{"compound": "a-InGaZnO₄ terminated by OH at an areal density of 6.9 nm⁻²", "system": "band of the Hf-O stretch of OH bonded to Hf and In (mixed with the bend of OH bonded to Ga and In; one mode per cell) at the reacting site before the step O-H* + O-HfCl3* → (O)2HfCl2* + HCl (earlier: HfCl4 binds at O-H and loses Cl as HCl), in-plane cell area of 1.2 nm²", "method": "rev-vdW-DF2", "remark": "one small patch, and a learned potential made the glass", "mean internuclear distance r of the bonds taking part in the stretch [Å]": 2.064}
{"compound": "protolytic elimination of HCl from RuH₂Cl₂ + H₂ to form RuH₃Cl in the gas phase", "method": "collision-limit rate theory on ωB97M-V//ωB97X-D3(BJ)", "remark": "this method missed its lab check on rates; no saddle was found, and the real rate may be far lower; a species has a lower, rearranged form; the pair may lose H2 instead; needs a change of spin, so may be far slower; a species is a high-lying singlet, not what would really form", "log10 of an upper bound on the reaction probability per collision (100 °C, singlet path, high-pressure limit)": -12.7, "log10 of an upper bound on the reaction probability per collision (200 °C, singlet path, high-pressure limit)": -9.9, "log10 of an upper bound on the reaction probability per collision (300 °C, singlet path, high-pressure limit)": -8.1, "log10 of an upper bound on the reaction probability per collision (400 °C, singlet path, high-pressure limit)": -6.9}
{"compound": "single interstitial Ru atom in a-TeO₂", "system": "q = 0, average of the lowest-energy sites of the cells", "method": "PBEsol on r2SCAN geometries", "remark": "not checked against measurements; a learned potential made the glass", "dissolution energy relative to bulk Ru [eV]": 1.49, "solution energy relative to an isolated Ru atom [eV]": -6.28}
{"compound": "a single Al adatom on Pd(100)", "method": "RPBE", "remark": "the same calculation in r2SCAN+rVV10 missed its lab check on barriers; the program warned about an electronic state; the slab's magnetism may be an artefact", "activation energy for adatom exchange with a surface atom [eV]": 0.368}
{"compound": "thermal ALD of iridium on Ir(100) from (ethylcyclopentadienyl)(1,5-cyclooctadiene)iridium with consecutive O₂ and H₂ pulses", "system": "doses: 10 Pa for 2 s then 100 Pa for 10 s then 100 Pa for 10 s, with 5 s purges, cod: 1,5-cyclooctadiene", "method": "a mean-field microkinetic model on rev-vdW-DF2 (worse than guessing on published processes)", "remark": "this model missed its lab check; the model has no sink for the precursor's carbon, so any that stays limits growth; etching; that may be false, as this functional puts deposition too far uphill; the outcome rests on a by-product's vapour pressure, which is very unsure; etching may be this functional's error", "net GPC (Ir, 400 °C) [atoms/nm²]": -5.5}
{"compound": "polar orthorhombic (Pca21) Hf₀.₅Zr₀.₅O₂ with Mg on 6.25% of the cation sites and Ta on 12.5% of the cation sites", "system": "σ = 0, Hf₁₃Zr₁₃Ta₄Mg₂O₆₄ SQS (one configuration), monodomain, direction 1 = longest axis, direction 3 = +P defined from the fluorite structure", "method": "DFT (PBEsol)", "remark": "not checked against measurements", "piezoelectric constant e33 [C/m²]": -1.46, "piezoelectric constant e31 [C/m²]": -1.93, "piezoelectric constant e32 [C/m²]": -1.62, "piezoelectric constant e15 [C/m²]": -0.26, "piezoelectric constant e24 [C/m²]": 0.70}
{"compound": "an extra O atom in amorphous Hf41Si11N48", "system": "in one cell, at the most stable site, with nearby atoms Hf 2.05, Hf 2.05, Hf 2.18 Å away", "method": "r2SCAN meta-GGA", "remark": "a most stable site has a host atom moved to another place, and a lower one may have been missed; a learned potential made the glass", "lowest of the three O vibrational frequencies with host atoms fixed [cm-1]": 223, "median of the three oxygen vibration frequencies in the frozen-host approximation [cm-1]": 467, "O vib. freq. (highest of 3, fixed host) [cm-1]": 577}
{"compound": "(CH₃)₂NNH₂/Rh(111) with 1.9 acac nm⁻² preadsorbed", "system": "1.57 nm² cell, acac: acetylacetonate", "method": "optB88-vdW//rev-vdW-DF2", "remark": "the same calculation in rev-vdW-DF2 missed its lab check on clean surfaces", "E_ad (negative = bound) [eV]": -1.85}
{"compound": "surface reaction Si₂H₆* → SiH₃SiH₂* + H* on CoSi (100), Co/Si-terminated, carrying 1.9 EtCp per nm² beforehand", "system": "in-plane cell area 1.56 nm²", "method": "rev-vdW-DF2", "remark": "this method missed its lab check on clean surfaces' barriers; the clean surface's value is doubtful; the clean surface's cell may differ in width", "transition-state destabilization relative to the clean surface, both energies referenced to the gas (positive = less stable) [eV]": -0.07}
{"compound": "wurtzite AlN", "space_group": "P63mc", "system": "Mn on Al's site, charge +2, spin 1, about C3v symmetry, nucleus: N with 4 Al at 1.87 to 1.90 Å, 3.66 Å from the atom with the most spin, mean of 6 alike", "method": "DD-PBE0 on HSE06 geometries", "isotropic hyperfine parameter A_iso of ¹⁴N [MHz]": 0.40, "¹⁴N dipolar HFCC A_dip (A∥ = A_iso + 2A_dip) [MHz]": 0.15, "¹⁴N nuclear quadrupole coupling constant [MHz]": 0.08, "atomic spin population (Voronoi partitioning) [electrons]": 0.003}
{"compound": "P-4m2 phase of InAlP₂ with beryllium substituted for 6.25% of its indium atoms (6.8×10²⁰ dopants per cm³)", "system": "non-SOC calculation, ordered alloy host at its undoped r2SCAN lattice constants, periodic neutral impurity array", "method": "LAK on r2SCAN geometries", "remark": "not checked against measurements", "dopant scattering strength for holes 0.19 eV from the band edge at scattering vector 0.55 Å⁻¹, as rms matrix element times cell volume [eV Å³]": 22}
{"compound": "reaction Ni(tmeda)Cl2(g) + 3 Al(CH3)3(g) → NiAl(s) + 2 Al(CH3)2Cl(g) + tmeda(g) + 5 CH3(g)", "system": "tmeda: tetramethylethylenediamine", "method": "RPBE//rev-vdW-DF2", "remark": "this method missed its lab check, putting depositions too far uphill", "reaction energy (electronic) [eV]": 5.09, "thermodynamic driving force as ΔG of reaction at 200 °C, each gas at 1 bar [eV]": 1.77, "thermodynamic driving force as ΔG of reaction at 300 °C, each gas at 1 bar [eV]": 1.18, "thermodynamic driving force as ΔG of reaction at 400 °C, each gas at 1 bar [eV]": 0.61}
{"compound": "amorphous In-Ga-O with In:Ga = 1:1", "system": "O atom (bonded to 3 In and 1 Ga; 3.93 Å from the defect) at interstitial H (charge +1; as a hydroxyl; nearest metals In at 2.5 Å, Ga at 2.5 Å, Ga at 2.7 Å, Ga at 3.1 Å and Ga at 3.1 Å)", "method": "r2SCAN meta-GGA", "remark": "not checked against measurements; a learned potential made the glass; includes a lasting rearrangement of the glass; without the cell's charged background, about 0.2 eV higher per unit of positive charge; with the core hole its sign may differ", "initial-state O 1s core-level shift (CLS) from the mean O binding energy in the defect-free film [eV]": 0.17, "initial-state oxygen 1s core-electron binding energy minus that of the same atom without the defect [eV]": 0.00}
{"compound": "adsorbate-free W(110)", "system": "surface W atom (bonded to 10 W, and to C of the adsorbate; level with the adsorbate-free surface's top heavy atom) beside the adsorbed product of the step AlMe2(OiPr) → AlMe(OiPr)* + Me*, coverage = 0.88/nm2", "method": "RPBE ΔSCF on r2SCAN+rVV10 geometries", "remark": "its lab check passed, but had no case like this; the product may have lower forms", "W 4f7/2 core-level binding energy (CLBE, Fermi-level reference, aligned to one measured peak) [eV]": 31.17, "XPS chemical shift of W 4f7/2 from the substrate component [eV]": -0.22}
{"compound": "amorphous SiO₂ with a surface OH concentration of 4.1 × 10¹⁴ cm⁻²", "system": "etch step (*O)3Si(OH) + HF(g) + H2O(g) → (*O)2SiF(OH) + *OH + H2O(g) (HF breaking the Si-O back bond, with H2O as the proton's relay), site with one Si atom initially bonded to four O atoms (1.60, 1.63, 1.64, 1.64 Å), 1.45 nm² surface cell", "method": "HSE06-D3(BJ)//r2SCAN+rVV10", "remark": "r2SCAN+rVV10 missed its lab check on barriers; a higher saddle may lie on the way; one patch of a glass that a learned potential made; one site of one small amorphous model; the surface is metastable, as it has a lower form", "barrier height measured from the adsorbed state [eV]": 1.21, "TS energy relative to separated reactants [eV]": -0.11, "E_a,rev (from the adsorbed products) [eV]": 0.38}
{"compound": "hexagonal La2O3", "space_group": "P-3m1", "system": "N on O's site next to N on O's site, charge +2, spin 1, on the O site with 6 La at a mean 2.73 Å and the O site with 4 La at a mean 2.39 Å, about Cs symmetry, nucleus: La with 6 O at 2.32 to 2.83 Å and 2 N at 2.61 to 2.93 Å, 2.93 Å from the atom with the most spin", "method": "HSE06 hybrid DFT", "atomic spin population (Voronoi partitioning) [electrons]": 0.032, "p-orbital spin population in the atom's PAW sphere [electrons]": 0.003, "d-projected spin magnetization within the atom's PAW sphere [electrons]": 0.012, "f component of the site's PAW-sphere spin magnetisation [electrons]": 0.008}
{"compound": "gaseous LaH(OEt)2", "system": "name: diethoxohydridolanthanum", "method": "ωB97M-V//ωB97X-D3(BJ)", "positive-ion energy change on relaxing from the neutral's geometry (ion undergoes rearrangement) [eV]": -1.66, "energy of the relaxed anion relative to the anion at the neutral geometry [eV]": -0.03}
{"compound": "the aqueous cleavage of the Ge-Ge bond of Ge(GeH3)(OH)2-GeH3 (a cluster model of germanium) by water", "system": "4 further explicit waters, in pure water, associative path", "method": "r2SCAN-D4/SMD//B3LYP-D4", "remark": "this method missed its lab check", "ΔG_RC relative to isolated reactants (T = 25 °C) [kJ/mol]": 7.2, "ΔG(INT1, adduct) at 25 °C relative to separated reactants [kJ/mol]": 78.3, "Gibbs energy of the 2nd intermediate with respect to the infinitely separated reactants at 25 °C (bond ruptured, new group attached to the centre) [kJ/mol]": 117.3, "free energy of the product complex with respect to the isolated reactants at 25 °C [kJ/mol]": 7.0}
{"compound": "GaN:F (P63mc, [F] = 1.2×10²¹ cm⁻³, 2.78% of N sites)", "system": "neutral-dopant supercell, cell held at the pristine r2SCAN lattice, mirror-only site symmetry, spin-orbit coupling omitted", "method": "HSE06 on r2SCAN geometries", "remark": "not checked against measurements", "calculated band gap E_g of the undoped host [eV]": 3.199}
{"compound": "amorphous In-Ga-Zn-O (In:Ga:Zn = 5:1:6)", "system": "Zn atom (bonded to 4 O; 3.97 Å from the defect) at an O vacancy with one H 3.7 Å away (charge -1; as H on metal; the missing O was bonded to 2 In and 2 Zn; the metals nearest to the vacant site are Zn at 1.8 Å, In at 2.0 Å, Zn at 2.3 Å, In at 2.7 Å and In at 3.4 Å)", "method": "LAK on r2SCAN geometries", "remark": "such values missed their lab check; a learned potential made the glass; it may ionize in a larger cell; metals trap two of the electrons, and in HSE06 such forms are almost never as stable as charge +1", "C_Q (e²qQ/h) of ⁶⁷Zn [MHz]": -22.9}
{"compound": "H/Si(100)-(2×1) with one H at each end of every dimer", "system": "reaction Si-H* + Ge(NMe2)4 → Si-Ge(NMe2)3* + HNMe2 (ligand exchange on a hydrogen-ended surface), in-plane supercell area of 1.18 nm²", "method": "r2SCAN+rVV10", "remark": "not checked against measurements", "intrinsic activation energy (adsorbed state to transition state) [eV]": 0.92, "E_TS relative to the separated reactants [eV]": 0.25, "E_a,rev (from adsorbed products) [eV]": 1.33, "maximum rise in energy from any state to a later one on the full reaction and desorption profile [eV]": 0.92}
{"compound": "reaction Al(CH3CH(CH2)CH3)2(iPr-amd)* → Al(CH3CH(CH2)CH3)(iPr-amd)* + CH3CH(CH2)CH3* on Al/Cu-terminated θ-CuAl2(101)", "system": "iPr-amd: N,N'-diisopropylacetamidinate", "method": "optB88-vdW//rev-vdW-DF2", "remark": "this method puts whole depositions too far uphill", "surface reaction energy ΔE, each adsorbate in its own cell [eV]": -0.52}
{"compound": "a Ga vacancy near the interface of HfO2 on GaN(0001)", "system": "4.2 Å into the GaN from interface 2, the N face, (000-1), of GaN against HfO2, at a site bonded to 4 N", "method": "HSE06 hybrid DFT", "remark": "one site in one model; this method missed its lab check", "vertical charge transition level above the GaN VBM (charge -2 → -3) [eV]": 2.81, "reorganization energy in the final charge state, q = -2 → -3 [eV]": 0.79, "vertical charge transition level above the GaN VBM (charge -3 → -2) [eV]": 1.38, "reorganization energy in the final charge state, q = -3 → -2 [eV]": 0.64, "mass-weighted structural difference between the equilibrium geometries in charge states -2 and -3 [amu^½ Å]": 2.3}
{"compound": "4H-SiC", "space_group": "P6₃mc", "system": "Pt replacing Si (PtSi), 4H polytype, charge -1, spin 3/2, on the hexagonal site of Si, about C3v symmetry, nucleus: Pt with 4 C at 2.07 to 2.09 Å, part of the defect and with the most spin", "method": "DD-PBE0 on HSE06 geometries", "remark": "transition-metal guests' couplings missed their lab check; much of the isotropic part may be the PAW potential's error; the orbital term is left out, and may be large", "average of the three principal values of the ¹⁹⁵Pt hyperfine tensor [MHz]": -439}
{"compound": "all-amorphous Al₂O₃-on-InGaZn₄O₇ stack", "system": "Zn atom (bonded to 1 N at 1.93 Å and 3 O at 1.95 to 2.17 Å; bonded to the added N; 2.9 Å into the amorphous InGaZn4O7 from the interface) at an O vacancy with added N (charge 0; spin moment 1 μB; 2.2 Å into the amorphous InGaZn4O7 from the interface) in a stack", "method": "HSE06 hybrid DFT", "remark": "one small model of the interface", "IAO partial charge on Zn in the ground state [e]": 1.48}
{"compound": "reaction Ru(hfac)2(CO)2* → Ru(CF3C(O)CC(CF3)O)(hfac)(CO)2* + H* on Ru(0001) precovered with 23.9 B per nm²", "system": "1.59 nm² cell, hfac: hexafluoroacetylacetonate", "method": "r2SCAN+rVV10//rev-vdW-DF2", "remark": "the same calculation in rev-vdW-DF2 missed its lab check on clean surfaces' barriers; the barrier may be too high, as the path starts above the reactants' lowest state; the search may have missed a lower arrangement of the layer", "barrier height from the adsorbed reactant to the transition state [eV]": 1.37, "transition-state energy relative to the gas-phase reactant [eV]": 0.01}
{"compound": "Te-site Nb in free-standing 2H-MoTe₂ single layer", "method": "r2SCAN+rVV10", "remark": "such values missed their lab check", "ε(1-/2-) − E_v [eV]": 1.74, "E_c − ε(1-/2-) [eV]": -0.57, "defect level ε(-1/-2) with respect to the vacuum level [eV]": -3.33}
{"compound": "Bi3SbTe6", "space_group": "R-3m", "system": "interstitial Ag, an ordered alloy, in the growth that favours it most, with chemical potentials relative to the elements of -0.01 eV for Ag", "method": "r2SCAN+rVV10 with HSE06 band edges + a hydrogenic model with r2SCAN's band mass", "remark": "a lower state may be missing; not checked against measurements", "formation energy at the VBM for charge state 0 [eV]": 0.73}
{"compound": "Se-doped SnO₂ (P42/mnm, 3.12% of O sites substituted, 1.7×10²¹ cm⁻³)", "system": "neutral-dopant supercell, cell held at the pristine r2SCAN lattice, mirror-only site symmetry, spin-orbit coupling omitted", "method": "r2SCAN meta-GGA", "remark": "not checked against measurements; another form is close in energy, and other methods may prefer it", "v_doped/v_undoped (conduction band velocity, supercell folding corrected, at the filling level for one electron per dopant)": 0.97, "unfolded conduction-band spectral weight at the Fermi level expected for one electron per dopant [%]": 93, "Se contribution to the conduction band at the energy reached by filling it with one electron per dopant [%]": 2.6, "contribution of the replaced host atom to the conduction band before doping, at the Fermi level for one electron per dopant [%]": 1.5}
{"compound": "F-terminated monoclinic HfO₂(001) (7.6 bridging F/nm²)", "system": "surface O atom (bonded to 2 Hf, and to Hf of the adsorbate; 0.2 Å below the adsorbate-free surface's top heavy atom) beside intact adsorbed Hf(NMe2)4, coverage = 0.95/nm2", "method": "HSE06 ΔSCF on r2SCAN+rVV10 geometries", "remark": "its lab check passed, but had no case like this; one of several forms of this termination; the surface is metastable, as it has a lower form", "O 1s binding energy (referenced to the vacuum level of the adsorbate-free surface, calibrated to one measured line) [eV]": 536.23, "XPS chemical shift of O 1s from the substrate component [eV]": -0.25}
{"compound": "bare monoclinic ZrO₂(-111)", "system": "reaction GaMe3 → GaMe2* + Me* (dissociative adsorption), in-plane supercell area of 1.33 nm²", "method": "r2SCAN+rVV10", "remark": "not checked against measurements", "E(pre-reaction complex) − E(surface) − E(gas-phase reactant) [eV]": -1.57, "reaction energy ΔE (separated reactants → product) [eV]": -1.14}
{"compound": "InP", "space_group": "P6₃mc", "system": "wurtzite, uniaxial tension along [2-1-10], all other stress components relaxed", "method": "r2SCAN meta-GGA", "effective elastic modulus of the slowest sound wave at tensile strain ε = 22.5% [GPa]": 6.8}